Relaxed structures from a DFT study of Be at the Σ9 (114)[1-10] symmetric tilt grain boundary in bcc Mo

They can include metastable forms and reference structures, such as a clean host or a free molecule. Learned potentials proposed many of the starting structures, and made any amorphous part.

A periodic cell (144 Mo atoms), relaxed in r2SCAN with the first 20 atoms held:
144
Lattice="8.9117 0 0 0 9.4523 0 0 0 27.2938" pbc="T T T"
Mo 1.114 3.699 0.082
Mo 5.57 3.699 0.082
Mo 3.342 8.425 0.082
Mo 7.798 8.425 0.082
Mo 1.114 1.07 0.304
Mo 5.57 1.07 0.304
Mo 3.342 5.796 0.304
Mo 7.798 5.796 0.304
Mo 3.342 3.192 1.466
Mo 7.798 3.192 1.466
Mo 1.114 7.918 1.466
Mo 5.57 7.918 1.466
Mo 3.342 0.528 25.355
Mo 7.798 0.528 25.355
Mo 1.114 5.255 25.355
Mo 5.57 5.255 25.355
Mo 3.342 3.078 26.033
Mo 7.798 3.078 26.033
Mo 1.114 7.804 26.033
Mo 5.57 7.804 26.033
Mo 3.342 0.627 2.085
Mo 7.797 0.627 2.086
Mo 1.114 5.354 2.088
Mo 5.57 5.354 2.088
Mo 1.115 2.665 2.861
Mo 5.57 2.665 2.862
Mo 3.343 7.393 2.868
Mo 7.799 7.392 2.868
Mo 1.115 0.068 3.561
Mo 5.571 0.067 3.559
Mo 3.342 4.792 3.559
Mo 7.799 4.791 3.559
Mo 3.343 2.139 4.35
Mo 7.798 2.139 4.35
Mo 1.115 6.863 4.347
Mo 5.57 6.863 4.347
Mo 3.344 8.99 5.049
Mo 7.798 8.989 5.049
Mo 1.115 4.264 5.051
Mo 5.571 4.265 5.051
Mo 1.114 1.633 5.815
Mo 5.57 1.635 5.814
Mo 3.342 6.359 5.823
Mo 7.798 6.359 5.823
Mo 3.342 3.747 6.532
Mo 7.797 3.747 6.533
Mo 1.115 8.473 6.534
Mo 5.57 8.473 6.53
Mo 3.341 1.106 7.316
Mo 7.798 1.106 7.316
Mo 1.114 5.833 7.314
Mo 5.57 5.832 7.316
Mo 1.114 3.224 8.027
Mo 5.569 3.219 8.024
Mo 3.34 7.943 8.025
Mo 7.799 7.943 8.025
Mo 1.113 0.591 8.79
Mo 5.569 0.589 8.779
Mo 3.342 5.31 8.806
Mo 7.796 5.309 8.806
Mo 3.343 2.709 9.5
Mo 7.796 2.709 9.5
Mo 1.113 7.431 9.513
Mo 5.57 7.43 9.498
Mo 3.342 0.061 10.279
Mo 7.797 0.061 10.279
Mo 1.114 4.783 10.28
Mo 5.569 4.787 10.29
Mo 1.113 2.193 10.992
Mo 5.569 2.203 10.988
Mo 3.33 6.91 10.982
Mo 7.808 6.91 10.982
Mo 5.569 8.95 11.703
Mo 3.337 4.236 11.792
Mo 7.803 4.236 11.792
Mo 1.113 8.969 11.751
Mo 3.348 1.635 12.387
Mo 7.792 1.635 12.387
Mo 5.57 6.355 12.401
Mo 1.115 6.42 12.451
Mo 1.113 3.665 13.318
Mo 3.427 8.482 13.448
Mo 5.566 3.747 13.537
Mo 7.712 8.481 13.452
Mo 1.116 1.072 13.806
Mo 5.572 1.08 13.751
Mo 3.324 5.892 13.804
Mo 7.817 5.891 13.803
Mo 1.115 8.224 14.907
Mo 3.364 1.559 15.141
Mo 7.779 1.558 15.142
Mo 5.571 6.304 15.136
Mo 1.114 5.713 15.219
Mo 3.405 4.083 15.78
Mo 7.735 4.082 15.781
Mo 5.57 8.852 15.776
Mo 1.115 2.067 16.483
Mo 5.571 2.059 16.508
Mo 3.326 6.797 16.515
Mo 7.815 6.795 16.516
Mo 5.569 4.665 17.22
Mo 3.306 9.374 17.171
Mo 7.833 9.372 17.169
Mo 1.113 4.582 17.383
Mo 1.114 7.302 17.936
Mo 3.348 2.577 18.017
Mo 7.792 2.576 18.017
Mo 5.57 7.333 18
Mo 1.114 0.453 18.672
Mo 5.57 0.462 18.705
Mo 3.36 5.195 18.737
Mo 7.779 5.195 18.738
Mo 1.114 3.08 19.491
Mo 5.57 3.081 19.472
Mo 3.337 7.823 19.455
Mo 7.802 7.823 19.455
Mo 3.336 0.973 20.171
Mo 7.803 0.973 20.171
Mo 1.113 5.721 20.201
Mo 5.569 5.715 20.178
Mo 3.344 3.628 20.983
Mo 7.797 3.628 20.983
Mo 1.114 8.343 20.954
Mo 5.571 8.353 20.964
Mo 1.115 1.502 21.673
Mo 5.57 1.508 21.67
Mo 3.344 6.246 21.683
Mo 7.796 6.245 21.683
Mo 1.115 4.137 22.437
Mo 5.57 4.138 22.436
Mo 3.342 8.865 22.429
Mo 7.799 8.865 22.429
Mo 3.342 2.014 23.15
Mo 7.799 2.014 23.15
Mo 1.115 6.748 23.149
Mo 5.57 6.747 23.147
Mo 3.342 4.681 23.942
Mo 7.799 4.681 23.941
Mo 1.115 9.4 23.929
Mo 5.571 9.404 23.936
Mo 1.115 2.551 24.649
Mo 5.571 2.553 24.649
Mo 3.343 7.282 24.651
Mo 7.799 7.282 24.651

A periodic cell (1 Be and 143 Mo atoms), relaxed in r2SCAN with the first 20 atoms held:
144
Lattice="8.9117 0 0 0 9.4523 0 0 0 27.2938" pbc="T T T"
Mo 1.114 3.699 0.082
Mo 5.57 3.699 0.082
Mo 3.342 8.425 0.082
Mo 7.798 8.425 0.082
Mo 1.114 1.07 0.304
Mo 5.57 1.07 0.304
Mo 3.342 5.796 0.304
Mo 7.798 5.796 0.304
Mo 3.342 3.192 1.466
Mo 7.798 3.192 1.466
Mo 1.114 7.918 1.466
Mo 5.57 7.918 1.466
Mo 3.342 0.528 25.355
Mo 7.798 0.528 25.355
Mo 1.114 5.255 25.355
Mo 5.57 5.255 25.355
Mo 3.342 3.078 26.033
Mo 7.798 3.078 26.033
Mo 1.114 7.804 26.033
Mo 5.57 7.804 26.033
Mo 3.343 0.629 2.09
Mo 7.799 0.628 2.091
Mo 1.114 5.354 2.089
Mo 5.57 5.355 2.089
Mo 1.115 2.667 2.866
Mo 5.572 2.667 2.865
Mo 3.343 7.393 2.863
Mo 7.799 7.394 2.863
Mo 1.116 0.068 3.559
Mo 5.572 0.067 3.561
Mo 3.344 4.794 3.559
Mo 7.8 4.794 3.559
Mo 3.344 2.138 4.354
Mo 7.8 2.138 4.354
Mo 1.116 6.866 4.355
Mo 5.572 6.865 4.352
Mo 1.116 4.266 5.051
Mo 5.572 4.265 5.052
Mo 3.345 8.992 5.054
Mo 7.8 8.992 5.055
Mo 1.116 1.635 5.822
Mo 5.573 1.637 5.82
Mo 3.344 6.364 5.816
Mo 7.8 6.364 5.816
Mo 3.343 3.748 6.532
Mo 7.802 3.749 6.532
Mo 1.115 8.474 6.533
Mo 5.572 8.474 6.535
Mo 3.343 1.103 7.329
Mo 7.8 1.103 7.329
Mo 1.116 5.834 7.33
Mo 5.571 5.834 7.325
Mo 1.116 3.219 8.027
Mo 5.571 3.22 8.028
Mo 3.34 7.949 8.036
Mo 7.803 7.948 8.036
Mo 1.116 0.592 8.798
Mo 5.571 0.591 8.788
Mo 3.343 5.323 8.779
Mo 7.8 5.324 8.779
Mo 3.349 2.715 9.499
Mo 7.795 2.715 9.499
Mo 1.116 7.447 9.506
Mo 5.572 7.444 9.509
Mo 3.337 0.058 10.307
Mo 7.806 0.058 10.307
Mo 1.116 4.785 10.293
Mo 5.572 4.793 10.288
Mo 1.117 2.188 11.007
Mo 5.573 2.173 10.999
Mo 3.342 6.92 10.996
Mo 7.804 6.92 10.997
Mo 3.373 4.222 11.686
Mo 7.773 4.223 11.687
Mo 5.573 8.937 11.717
Mo 1.117 8.971 11.785
Mo 3.353 1.679 12.405
Mo 7.794 1.679 12.406
Mo 1.118 6.393 12.385
Mo 5.573 6.386 12.399
Be 1.117 3.911 13.109
Mo 5.573 1.007 13.732
Mo 3.33 5.729 13.733
Mo 7.817 5.729 13.734
Mo 1.117 1.117 13.762
Mo 5.57 3.628 13.937
Mo 3.306 8.381 13.913
Mo 7.833 8.381 13.913
Mo 3.356 1.514 15.133
Mo 7.787 1.513 15.134
Mo 1.116 6.207 15.117
Mo 5.571 6.259 15.092
Mo 1.114 8.803 15.677
Mo 5.57 8.806 15.742
Mo 3.339 4.087 15.756
Mo 7.803 4.086 15.756
Mo 5.571 2.034 16.512
Mo 1.115 2.052 16.521
Mo 3.337 6.762 16.51
Mo 7.804 6.762 16.509
Mo 1.115 4.644 17.236
Mo 5.571 4.638 17.173
Mo 3.34 9.362 17.198
Mo 7.801 9.361 17.199
Mo 3.348 2.582 18.006
Mo 7.795 2.582 18.006
Mo 1.115 7.302 17.993
Mo 5.571 7.301 17.989
Mo 5.57 0.449 18.701
Mo 1.115 0.455 18.685
Mo 3.341 5.181 18.71
Mo 7.801 5.182 18.71
Mo 1.115 3.081 19.475
Mo 5.571 3.083 19.461
Mo 3.339 7.811 19.463
Mo 7.803 7.81 19.462
Mo 3.343 0.972 20.174
Mo 7.799 0.971 20.174
Mo 1.115 5.702 20.178
Mo 5.571 5.699 20.166
Mo 3.343 3.62 20.974
Mo 7.799 3.621 20.974
Mo 1.115 8.344 20.97
Mo 5.571 8.346 20.966
Mo 1.115 1.503 21.674
Mo 5.571 1.506 21.675
Mo 3.345 6.234 21.678
Mo 7.796 6.234 21.678
Mo 1.115 4.134 22.433
Mo 5.57 4.132 22.431
Mo 3.343 8.86 22.43
Mo 7.799 8.86 22.43
Mo 3.342 2.013 23.148
Mo 7.798 2.013 23.147
Mo 1.115 6.742 23.147
Mo 5.571 6.74 23.145
Mo 3.344 4.677 23.938
Mo 7.798 4.677 23.938
Mo 1.115 9.403 23.937
Mo 5.571 9.401 23.934
Mo 1.115 2.554 24.646
Mo 5.571 2.553 24.648
Mo 3.343 7.28 24.649
Mo 7.799 7.28 24.648

A slab (1 Be and 144 Mo atoms), relaxed in r2SCAN with the first 20 atoms held:
145
Lattice="8.9117 0 0 0 9.4523 0 0 0 38.85" pbc="T T F"
Mo 3.34 0.533 18.124
Mo 7.796 0.533 18.124
Mo 1.112 5.259 18.124
Mo 5.568 5.259 18.124
Mo 3.34 3.082 18.81
Mo 7.796 3.082 18.81
Mo 1.112 7.808 18.81
Mo 5.568 7.808 18.81
Mo 1.112 3.729 20.151
Mo 5.568 3.729 20.151
Mo 3.34 8.455 20.151
Mo 7.796 8.455 20.151
Mo 1.112 1.107 20.379
Mo 5.568 1.107 20.379
Mo 3.34 5.833 20.379
Mo 7.796 5.833 20.379
Mo 3.34 3.213 21.536
Mo 7.796 3.213 21.536
Mo 1.112 7.939 21.536
Mo 5.568 7.939 21.536
Be 7.796 3.124 6.047
Mo 1.06 1.145 6.474
Mo 5.618 1.145 6.474
Mo 7.794 5.633 6.489
Mo 3.34 5.676 6.497
Mo 1.09 3.554 7.09
Mo 5.588 3.553 7.093
Mo 3.338 8.245 7.136
Mo 7.794 8.233 7.165
Mo 3.338 1.504 7.725
Mo 7.795 1.475 7.797
Mo 1.117 6.205 7.761
Mo 5.559 6.205 7.761
Mo 1.122 8.858 8.438
Mo 5.557 8.858 8.438
Mo 3.339 4.144 8.488
Mo 7.795 4.148 8.494
Mo 1.119 2.069 9.301
Mo 5.559 2.069 9.301
Mo 3.339 6.803 9.267
Mo 7.795 6.811 9.259
Mo 1.118 4.681 10.005
Mo 5.559 4.682 10.005
Mo 3.338 9.405 9.987
Mo 7.795 9.398 10.025
Mo 3.339 2.563 10.743
Mo 1.115 7.299 10.742
Mo 5.563 7.299 10.743
Mo 7.795 2.562 10.758
Mo 1.115 0.452 11.467
Mo 5.564 0.452 11.466
Mo 3.339 5.183 11.482
Mo 7.795 5.183 11.482
Mo 3.34 7.815 12.24
Mo 7.795 7.815 12.241
Mo 1.111 3.088 12.254
Mo 5.568 3.088 12.254
Mo 3.339 0.991 12.955
Mo 7.795 0.993 12.963
Mo 1.111 5.714 12.962
Mo 5.567 5.714 12.962
Mo 3.339 3.626 13.726
Mo 7.795 3.628 13.73
Mo 1.111 8.354 13.723
Mo 5.569 8.354 13.723
Mo 1.111 1.515 14.444
Mo 5.568 1.515 14.444
Mo 3.34 6.244 14.452
Mo 7.796 6.244 14.452
Mo 1.113 4.142 15.206
Mo 5.568 4.142 15.206
Mo 3.341 8.865 15.203
Mo 7.796 8.864 15.205
Mo 3.341 2.017 15.927
Mo 7.797 2.017 15.928
Mo 1.114 6.746 15.925
Mo 5.568 6.746 15.925
Mo 3.341 4.676 16.702
Mo 7.797 4.676 16.701
Mo 1.113 9.401 16.705
Mo 5.569 9.401 16.704
Mo 1.113 2.556 17.423
Mo 5.569 2.556 17.423
Mo 3.341 7.281 17.427
Mo 7.797 7.282 17.427
Mo 3.34 0.647 22.167
Mo 7.796 0.647 22.167
Mo 1.112 5.374 22.167
Mo 5.568 5.374 22.167
Mo 1.113 2.684 22.931
Mo 5.569 2.684 22.931
Mo 3.341 7.41 22.932
Mo 7.797 7.41 22.932
Mo 1.113 0.084 23.63
Mo 5.569 0.084 23.63
Mo 3.341 4.81 23.63
Mo 7.796 4.81 23.63
Mo 3.34 2.155 24.423
Mo 7.795 2.155 24.424
Mo 1.111 6.881 24.423
Mo 5.567 6.881 24.423
Mo 1.112 4.278 25.135
Mo 5.567 4.278 25.135
Mo 3.34 9.004 25.135
Mo 7.795 9.004 25.135
Mo 1.111 1.647 25.885
Mo 5.567 1.647 25.885
Mo 3.339 6.373 25.885
Mo 7.795 6.373 25.885
Mo 3.34 3.756 26.596
Mo 7.795 3.756 26.596
Mo 1.112 8.483 26.596
Mo 5.567 8.482 26.596
Mo 3.339 1.114 27.388
Mo 7.795 1.114 27.388
Mo 1.111 5.84 27.388
Mo 5.567 5.84 27.388
Mo 1.111 3.23 28.105
Mo 5.567 3.23 28.105
Mo 3.339 7.956 28.105
Mo 7.795 7.956 28.105
Mo 1.11 0.617 28.847
Mo 5.566 0.617 28.847
Mo 3.338 5.343 28.847
Mo 7.794 5.343 28.847
Mo 3.339 2.736 29.562
Mo 7.795 2.736 29.562
Mo 1.111 7.462 29.562
Mo 5.567 7.462 29.562
Mo 3.339 0.07 30.401
Mo 7.795 0.07 30.401
Mo 1.111 4.796 30.401
Mo 5.567 4.796 30.401
Mo 1.111 2.155 31.094
Mo 5.567 2.155 31.094
Mo 3.339 6.881 31.094
Mo 7.795 6.882 31.094
Mo 3.338 4.173 31.713
Mo 7.794 4.173 31.713
Mo 1.11 8.899 31.713
Mo 5.566 8.899 31.713
Mo 3.339 1.714 32.356
Mo 7.795 1.714 32.356
Mo 1.111 6.44 32.356
Mo 5.567 6.44 32.356

A slab (1 Be and 143 Mo atoms), relaxed in r2SCAN with the first 20 atoms held:
144
Lattice="8.9117 0 0 0 9.4523 0 0 0 38.85" pbc="T T F"
Mo 3.34 0.533 18.124
Mo 7.796 0.533 18.124
Mo 1.112 5.259 18.124
Mo 5.568 5.259 18.124
Mo 3.34 3.082 18.81
Mo 7.796 3.082 18.81
Mo 1.112 7.808 18.81
Mo 5.568 7.808 18.81
Mo 1.112 3.729 20.151
Mo 5.568 3.729 20.151
Mo 3.34 8.455 20.151
Mo 7.796 8.455 20.151
Mo 1.112 1.107 20.379
Mo 5.568 1.107 20.379
Mo 3.34 5.833 20.379
Mo 7.796 5.833 20.379
Mo 3.34 3.213 21.536
Mo 7.796 3.213 21.536
Mo 1.112 7.939 21.536
Mo 5.568 7.939 21.536
Mo 1.112 1.051 6.497
Mo 5.567 1.051 6.497
Mo 3.34 5.777 6.497
Mo 7.795 5.777 6.497
Mo 1.11 3.509 7.136
Mo 5.566 3.509 7.136
Mo 3.338 8.236 7.136
Mo 7.794 8.236 7.136
Mo 3.338 1.496 7.759
Mo 7.794 1.496 7.759
Mo 1.11 6.223 7.759
Mo 5.566 6.223 7.759
Mo 3.339 4.137 8.454
Mo 7.795 4.137 8.454
Mo 1.111 8.863 8.454
Mo 5.567 8.863 8.454
Mo 1.111 2.076 9.287
Mo 5.567 2.076 9.287
Mo 3.339 6.802 9.287
Mo 7.795 6.802 9.287
Mo 1.11 4.683 10.005
Mo 5.566 4.683 10.005
Mo 3.338 9.41 10.005
Mo 7.794 9.41 10.005
Mo 3.339 2.57 10.749
Mo 7.795 2.57 10.749
Mo 1.111 7.297 10.749
Mo 5.567 7.297 10.749
Mo 1.111 0.456 11.473
Mo 5.567 0.456 11.473
Mo 3.339 5.182 11.473
Mo 7.795 5.182 11.473
Mo 1.111 3.09 12.248
Mo 5.567 3.09 12.248
Mo 3.339 7.816 12.248
Mo 7.795 7.816 12.248
Mo 3.339 0.991 12.961
Mo 7.795 0.991 12.961
Mo 1.111 5.717 12.961
Mo 5.567 5.717 12.961
Mo 3.339 3.628 13.724
Mo 7.795 3.629 13.724
Mo 1.111 8.355 13.724
Mo 5.567 8.355 13.724
Mo 1.112 1.517 14.447
Mo 5.567 1.517 14.447
Mo 3.34 6.243 14.447
Mo 7.795 6.243 14.447
Mo 1.112 4.141 15.204
Mo 5.568 4.141 15.204
Mo 3.34 8.867 15.204
Mo 7.796 8.867 15.204
Mo 3.341 2.019 15.926
Mo 7.796 2.02 15.926
Mo 1.113 6.746 15.926
Mo 5.569 6.746 15.926
Mo 3.341 4.676 16.703
Mo 7.797 4.676 16.703
Mo 1.113 9.402 16.703
Mo 5.569 9.402 16.703
Mo 1.113 2.556 17.424
Mo 5.569 2.556 17.424
Mo 3.341 7.282 17.423
Mo 7.797 7.282 17.424
Mo 3.34 0.648 22.169
Mo 7.796 0.649 22.166
Mo 1.112 5.374 22.163
Mo 5.568 5.374 22.163
Mo 1.112 2.687 22.933
Mo 5.569 2.687 22.933
Mo 3.341 7.412 22.926
Mo 7.797 7.411 22.931
Mo 1.113 0.086 23.628
Mo 5.567 0.086 23.627
Mo 3.34 4.811 23.635
Mo 7.796 4.811 23.634
Mo 3.339 2.159 24.423
Mo 7.795 2.157 24.424
Mo 1.11 6.883 24.422
Mo 5.567 6.883 24.422
Mo 1.11 4.281 25.13
Mo 5.568 4.281 25.13
Mo 3.339 9.007 25.138
Mo 7.795 9.008 25.133
Mo 1.109 1.652 25.884
Mo 5.568 1.652 25.884
Mo 3.339 6.375 25.873
Mo 7.794 6.378 25.887
Mo 3.339 3.755 26.61
Mo 7.795 3.757 26.606
Mo 1.112 8.488 26.596
Mo 5.565 8.488 26.595
Mo 3.338 1.119 27.386
Mo 7.794 1.12 27.392
Mo 1.11 5.843 27.387
Mo 5.567 5.843 27.387
Mo 1.113 3.239 28.099
Mo 5.563 3.239 28.1
Mo 3.338 7.957 28.097
Mo 7.794 7.958 28.105
Mo 1.105 0.632 28.843
Mo 5.569 0.632 28.843
Mo 3.338 5.363 28.837
Mo 7.793 5.348 28.859
Mo 3.338 2.735 29.608
Mo 7.795 2.743 29.568
Mo 1.103 7.468 29.56
Mo 5.574 7.469 29.56
Mo 3.338 0.026 30.342
Mo 7.794 0.069 30.415
Mo 1.12 4.814 30.407
Mo 5.556 4.812 30.407
Mo 1.077 2.155 31.07
Mo 5.6 2.156 31.069
Mo 3.338 6.86 31.092
Mo 7.794 6.911 31.1
Mo 3.337 4.184 31.675
Mo 7.793 4.18 31.714
Mo 1.159 8.937 31.698
Mo 5.517 8.936 31.699
Be 3.339 1.699 32.031
Mo 1.122 6.457 32.349
Mo 5.557 6.46 32.349
Mo 7.793 1.732 32.368

A slab (1 Be and 143 Mo atoms), relaxed in r2SCAN with the first 20 atoms held:
144
Lattice="8.9117 0 0 0 9.4523 0 0 0 38.85" pbc="T T F"
Mo 3.34 0.533 18.124
Mo 7.796 0.533 18.124
Mo 1.112 5.259 18.124
Mo 5.568 5.259 18.124
Mo 3.34 3.082 18.81
Mo 7.796 3.082 18.81
Mo 1.112 7.808 18.81
Mo 5.568 7.808 18.81
Mo 1.112 3.729 20.151
Mo 5.568 3.729 20.151
Mo 3.34 8.455 20.151
Mo 7.796 8.455 20.151
Mo 1.112 1.107 20.379
Mo 5.568 1.107 20.379
Mo 3.34 5.833 20.379
Mo 7.796 5.833 20.379
Mo 3.34 3.213 21.536
Mo 7.796 3.213 21.536
Mo 1.112 7.939 21.536
Mo 5.568 7.939 21.536
Mo 1.111 1.048 6.497
Mo 5.567 1.048 6.497
Mo 3.34 5.774 6.497
Mo 7.796 5.775 6.497
Mo 1.11 3.507 7.137
Mo 5.566 3.507 7.137
Mo 3.338 8.233 7.137
Mo 7.794 8.233 7.137
Mo 3.338 1.494 7.759
Mo 7.794 1.494 7.759
Mo 1.11 6.22 7.759
Mo 5.566 6.22 7.76
Mo 3.339 4.135 8.454
Mo 7.795 4.135 8.454
Mo 1.111 8.861 8.454
Mo 5.567 8.861 8.454
Mo 1.111 2.074 9.287
Mo 5.567 2.074 9.287
Mo 3.339 6.8 9.287
Mo 7.795 6.8 9.287
Mo 1.11 4.681 10.006
Mo 5.566 4.681 10.006
Mo 3.338 9.407 10.006
Mo 7.794 9.408 10.006
Mo 3.339 2.568 10.75
Mo 7.795 2.568 10.75
Mo 1.111 7.295 10.75
Mo 5.567 7.295 10.75
Mo 1.111 0.454 11.474
Mo 5.567 0.454 11.474
Mo 3.339 5.18 11.474
Mo 7.795 5.18 11.474
Mo 1.111 3.088 12.248
Mo 5.567 3.088 12.248
Mo 3.339 7.814 12.248
Mo 7.795 7.814 12.248
Mo 3.339 0.989 12.961
Mo 7.795 0.989 12.961
Mo 1.111 5.715 12.961
Mo 5.567 5.715 12.961
Mo 3.339 3.627 13.724
Mo 7.795 3.627 13.724
Mo 1.111 8.353 13.724
Mo 5.567 8.353 13.724
Mo 1.111 1.516 14.448
Mo 5.568 1.516 14.448
Mo 3.34 6.242 14.448
Mo 7.795 6.242 14.448
Mo 1.113 4.14 15.204
Mo 5.568 4.14 15.204
Mo 3.34 8.866 15.204
Mo 7.796 8.866 15.204
Mo 3.341 2.018 15.927
Mo 7.796 2.018 15.926
Mo 1.113 6.744 15.926
Mo 5.569 6.745 15.926
Mo 3.341 4.675 16.703
Mo 7.797 4.675 16.703
Mo 1.113 9.401 16.703
Mo 5.569 9.401 16.703
Mo 1.113 2.556 17.424
Mo 5.569 2.556 17.424
Mo 3.341 7.282 17.425
Mo 7.797 7.282 17.426
Mo 3.34 0.646 22.168
Mo 7.796 0.649 22.162
Mo 1.114 5.375 22.165
Mo 5.567 5.374 22.166
Mo 1.113 2.684 22.93
Mo 5.569 2.684 22.93
Mo 3.341 7.409 22.936
Mo 7.797 7.412 22.941
Mo 1.113 0.087 23.627
Mo 5.567 0.087 23.628
Mo 3.34 4.81 23.631
Mo 7.797 4.811 23.625
Mo 3.339 2.157 24.423
Mo 7.795 2.158 24.428
Mo 1.112 6.883 24.419
Mo 5.566 6.883 24.419
Mo 1.11 4.283 25.132
Mo 5.569 4.284 25.133
Mo 3.339 9.006 25.138
Mo 7.795 9.004 25.128
Mo 1.111 1.652 25.885
Mo 5.566 1.651 25.885
Mo 3.339 6.376 25.895
Mo 7.795 6.373 25.903
Mo 3.339 3.76 26.607
Mo 7.794 3.762 26.586
Mo 1.11 8.486 26.593
Mo 5.568 8.486 26.593
Mo 3.339 1.117 27.385
Mo 7.794 1.117 27.385
Mo 1.112 5.841 27.382
Mo 5.566 5.842 27.382
Mo 1.113 3.235 28.097
Mo 5.563 3.236 28.097
Mo 3.338 7.959 28.114
Mo 7.794 7.95 28.093
Mo 1.116 0.627 28.851
Mo 5.559 0.626 28.85
Mo 3.338 5.348 28.855
Mo 7.793 5.316 28.889
Mo 7.794 2.733 29.535
Mo 3.338 2.735 29.577
Mo 1.109 7.463 29.559
Mo 5.566 7.463 29.559
Mo 3.337 0.093 30.412
Mo 7.794 0.061 30.371
Mo 1.125 4.828 30.375
Mo 5.55 4.828 30.376
Mo 1.044 2.181 31.086
Mo 5.631 2.18 31.086
Mo 3.337 6.896 31.12
Mo 7.794 6.873 31.084
Be 7.794 4.212 31.485
Mo 3.339 4.132 31.697
Mo 1.094 8.912 31.716
Mo 5.579 8.912 31.715
Mo 7.794 1.511 32.31
Mo 3.338 1.716 32.346
Mo 1.094 6.425 32.338
Mo 5.583 6.426 32.338

A slab (1 Be and 143 Mo atoms), relaxed in r2SCAN with the first 20 atoms held:
144
Lattice="8.9117 0 0 0 9.4523 0 0 0 38.85" pbc="T T F"
Mo 3.34 0.533 18.124
Mo 7.796 0.533 18.124
Mo 1.112 5.259 18.124
Mo 5.568 5.259 18.124
Mo 3.34 3.082 18.81
Mo 7.796 3.082 18.81
Mo 1.112 7.808 18.81
Mo 5.568 7.808 18.81
Mo 1.112 3.729 20.151
Mo 5.568 3.729 20.151
Mo 3.34 8.455 20.151
Mo 7.796 8.455 20.151
Mo 1.112 1.107 20.379
Mo 5.568 1.107 20.379
Mo 3.34 5.833 20.379
Mo 7.796 5.833 20.379
Mo 3.34 3.213 21.536
Mo 7.796 3.213 21.536
Mo 1.112 7.939 21.536
Mo 5.568 7.939 21.536
Mo 5.565 1.06 6.483
Mo 3.329 5.792 6.503
Mo 7.805 5.79 6.503
Be 1.11 1.033 6.82
Mo 5.566 3.51 7.135
Mo 1.109 3.517 7.175
Mo 3.288 8.267 7.151
Mo 7.843 8.267 7.151
Mo 3.372 1.492 7.784
Mo 7.759 1.491 7.783
Mo 1.109 6.196 7.76
Mo 5.565 6.247 7.752
Mo 3.329 4.149 8.447
Mo 7.804 4.149 8.448
Mo 5.566 8.857 8.44
Mo 1.11 8.814 8.514
Mo 1.11 2.07 9.24
Mo 5.566 2.078 9.28
Mo 3.346 6.805 9.288
Mo 7.786 6.804 9.288
Mo 1.11 4.699 10.015
Mo 5.564 4.684 9.994
Mo 3.342 9.42 10.01
Mo 7.788 9.42 10.01
Mo 5.566 7.294 10.749
Mo 3.335 2.575 10.754
Mo 7.798 2.575 10.755
Mo 1.11 7.294 10.756
Mo 1.11 0.457 11.475
Mo 5.566 0.458 11.469
Mo 3.338 5.181 11.474
Mo 7.795 5.181 11.474
Mo 1.111 3.084 12.233
Mo 5.567 3.087 12.237
Mo 3.336 7.818 12.248
Mo 7.796 7.818 12.247
Mo 3.34 0.993 12.962
Mo 7.793 0.993 12.962
Mo 1.11 5.715 12.973
Mo 5.566 5.72 12.958
Mo 3.341 3.629 13.729
Mo 7.793 3.629 13.729
Mo 1.111 8.353 13.72
Mo 5.567 8.357 13.725
Mo 1.111 1.519 14.448
Mo 5.567 1.516 14.448
Mo 3.34 6.243 14.448
Mo 7.794 6.243 14.448
Mo 1.112 4.141 15.198
Mo 5.568 4.14 15.198
Mo 3.339 8.868 15.206
Mo 7.796 8.867 15.206
Mo 3.339 2.022 15.925
Mo 7.796 2.022 15.926
Mo 1.112 6.746 15.932
Mo 5.568 6.744 15.928
Mo 3.34 4.676 16.706
Mo 7.797 4.676 16.706
Mo 1.113 9.403 16.701
Mo 5.568 9.403 16.702
Mo 1.113 2.555 17.427
Mo 5.569 2.557 17.425
Mo 3.341 7.283 17.423
Mo 7.797 7.283 17.423
Mo 3.34 0.647 22.167
Mo 7.796 0.647 22.167
Mo 1.112 5.373 22.167
Mo 5.568 5.373 22.167
Mo 1.113 2.684 22.932
Mo 5.569 2.684 22.932
Mo 3.341 7.41 22.931
Mo 7.797 7.41 22.931
Mo 1.112 0.084 23.63
Mo 5.568 0.084 23.63
Mo 3.34 4.81 23.63
Mo 7.796 4.81 23.63
Mo 3.339 2.155 24.424
Mo 7.795 2.155 24.424
Mo 1.111 6.881 24.423
Mo 5.567 6.881 24.423
Mo 1.111 4.279 25.135
Mo 5.567 4.279 25.135
Mo 3.339 9.005 25.135
Mo 7.795 9.005 25.135
Mo 1.111 1.647 25.885
Mo 5.567 1.647 25.885
Mo 3.339 6.373 25.885
Mo 7.794 6.373 25.885
Mo 3.339 3.757 26.596
Mo 7.795 3.757 26.596
Mo 1.111 8.483 26.596
Mo 5.567 8.483 26.596
Mo 3.338 1.115 27.388
Mo 7.794 1.115 27.388
Mo 1.11 5.841 27.388
Mo 5.566 5.841 27.388
Mo 1.11 3.231 28.105
Mo 5.566 3.231 28.105
Mo 3.338 7.957 28.105
Mo 7.794 7.957 28.105
Mo 1.109 0.619 28.847
Mo 5.565 0.618 28.847
Mo 3.337 5.345 28.847
Mo 7.793 5.345 28.847
Mo 3.338 2.737 29.562
Mo 7.794 2.737 29.562
Mo 1.11 7.463 29.562
Mo 5.566 7.463 29.562
Mo 3.338 0.071 30.402
Mo 7.794 0.071 30.401
Mo 1.11 4.797 30.401
Mo 5.566 4.797 30.401
Mo 1.11 2.157 31.094
Mo 5.566 2.157 31.094
Mo 3.338 6.883 31.094
Mo 7.794 6.883 31.094
Mo 3.337 4.174 31.713
Mo 7.793 4.174 31.713
Mo 1.109 8.9 31.713
Mo 5.565 8.9 31.713
Mo 3.338 1.716 32.356
Mo 7.794 1.716 32.356
Mo 1.11 6.442 32.356
Mo 5.566 6.442 32.356
